Computed values

| Formula | Symmetry | System | Method | Remark | Result |
|---|---|---|---|---|---|
| RhC6N6H3 | P-31m | +1.2% biaxial strain in the (0001) plane | Hartree-Fock | - | calculated minimum vertical band gap 15.69 eV |
| Os2BC3 | Fmm2, No. 42 | - | PBEsol | - | K_0 214 GPa |
| CoRhAs2 | Pmn21 | - | r2SCAN | - | volume 14 Å³ per atom |
| Mg5In | Amm2, No. 38 | - | BLYP | - | volume 24 Å³ per atom |
| VMo5Si2 | P-4m2 | - | r2SCAN | - | volume 14 Å³ per atom |
| HfSnS3Se | Pm, No. 6 | - | HSE06+D3(BJ) | - | calculated minimum vertical band gap 1.326 eV; direction-averaged hole mass m_h (harmonic mean) 0.490 m_e |
| In8As3Sb5 | R3m | - | MACE-MPA-0 (machine-learned potential) | - | volume 34 Å³ per atom |
| C12H10Br2CdN2O4 | P-1, No. 2 | - | rVV10 | - | heat of formation -0.5 eV per atom |
| TaPt3 | Fm-3m, No. 225 | - | PBEsol | - | calculated E_g 0.0 eV |
| Sc4Pd3Au | Pm, No. 6 | - | r2SCAN+D3(BJ)-ATM | - | heat of formation -0.9 eV per atom |
| C12H8AuN5O3 | C2, No. 5 | - | r2SCAN+D3(BJ) | - | volume 11 Å³ per atom |
| Hf4Mo | C2/m, No. 12 | - | mBEEF | doubtful: it includes the strain energy of another functional's geometry | total-energy difference E − E_R-3m 21.88 meV/atom |